Computed values

Si-terminated bare CoSi2(111) surface (outermost trilayer Si-Co-Si), Ti atom (in I3Ti; bonded to 3 I, and to 4 Si and 3 Co of the surface) of reacted TiI4 (split into I3Ti (on Co and Si) and I (on Co and Si)), surface coverage 0.91 nm⁻² / r²SCAN+rVV10 (remark: other products may be lower) / distance from Ti to its nearest bonded I neighbour: 2.63 Å / distance from Ti to its farthest bonded I neighbor: 2.99 Å / minimum adsorbate–substrate bond length d(Ti–Si): 2.50 Å / max. Ti-Si bond length (adsorbate-substrate): 2.87 Å / minimum adsorbate–substrate bond length d(Ti–Co): 2.67 Å / max. Ti-Co bond length (adsorbate-substrate): 2.83 Å